Computed values

DFT-r2SCAN predicts that monoclinic Ta₆TiC₃S₆ in C2/m, no. 12 has a shear modulus of 89.1 GPa, a Young's modulus of 215 GPa, a Poisson's coefficient ν of 0.21, a ρ_calc of 9.10 g/cm³, a bulk modulus −V(∂P/∂V) of 119 GPa and a universal elastic anisotropy index of 0.26.